DFT results

| formula | system | theory | remark | result |
|---|---|---|---|---|
| Si0.5Ge0.5(100)-(2×1), with one H on each dimer atom | C atom (in C6H18AlN3; bonded to 3 H and N; C-N 1.49 Å; one of 2 alike) of reacted Al(NMe2)3 (inserted into a surface Ge-Si bond), coverage 0.82 per nm² | PBEsol ΔSCF on r2SCAN+rVV10 geometries | its lab check passed, but had no case like this; one random arrangement of the alloy; other products may be lower | C 1s core ionization energy (relative to the vacuum level of the surface with no adsorbate, calibrated using one experimental peak) 290.52 eV |
| pristine TiN(100) | C atom (in C2H5; bonded to 2 H and C, and to Ti of the surface) of the adsorbed product of the step AlEt3 → AlEt2* + Et*, at a coverage of 0.86/nm² | r2SCAN ΔSCF on r2SCAN+rVV10 geometries | its lab check passed, but had no case like this; the product may have lower forms | C 1s core-level binding energy relative to EF (calibrated against one experimental peak) 283.32 eV |
| clean Ti(0001) | C atom (in CHO2; bonded to H and 2 O, and to 2 Ti of the surface) of reacted HCOOH (split into CHO2 (on Ti) and H (on Ti)), at a coverage of 0.84/nm² | r2SCAN ΔSCF on r2SCAN+rVV10 geometries | its lab check passed, but had no case like this; other products may be lower | C 1s core-level binding energy relative to EF (calibrated against one experimental peak) 286.90 eV |
| α-cristobalite SiO2(101) surface with 4.9 single silanol groups per nm² | C atom (in C4H10O2Sb; bonded to 2 H, O and C; C-O 1.44 Å, C-C 1.51 Å) of the adsorbed product of the step O-H* + Sb(OEt)3 → O-Sb(OEt)2* + EtOH, at a coverage of 0.61/nm² | PBEsol ΔSCF on r2SCAN+rVV10 geometries | its lab check passed, but had no case like this; the product may have lower forms; less sure, as electrons probably drifted into a level that the hole pulls down | C 1s core ionization energy (relative to the vacuum level of the surface with no adsorbate, calibrated using one experimental peak) 292.00 eV |